Calculated properties

slab model of the monoclinic ZrO2 (-111) surface (P21/c, free-standing, 5 cation layers), adsorbate density 6 H2O/44 Å² on each face by r2SCAN+rVV10 (remark: not checked against measurements) => mean bond length of OH bound to 2 cations (at the surface) 2.23 Å, mean Bader charge of OH bound to 2 cations (at the surface) -0.70 e, mean Bader charge of H2O bound to no cations (at the surface) -0.01 e, mean bond length of H2O bound to 1 cation (at the surface) 2.31 Å, mean Bader charge of H2O bound to 1 cation (at the surface) 0.00 e
slab model of the orthorhombic Pca21 Hf0.5Zr0.5O2 (111) surface (free-standing, 5 cation layers), polar axis along c, alternating Hf/Zr layers, 3 OH⁻ added to the positive face and 3 H⁺ to the negative face per 1×2 cell (91 Å²) by r2SCAN+rVV10 (remark: not checked against measurements) => mean bond length of OH bound to 2 cations (at the polarization's negative face) 2.22 Å, mean Bader charge of OH bound to 2 cations (at the polarization's negative face) -0.71 e
a free-standing (111) film of 6 cation layers cut from polar orthorhombic (Pca21) HfO2, polar axis c, 1×2 cell, with 2 × (OH⁻ added on the positive face and H⁺ added on the negative face) per 90 Å² cell by r2SCAN+rVV10 (remark: not checked against measurements) => mean bond length of OH bound to 2 cations (at the polarization's negative face) 2.19 Å, mean Bader charge of OH bound to 2 cations (at the polarization's negative face) -0.70 e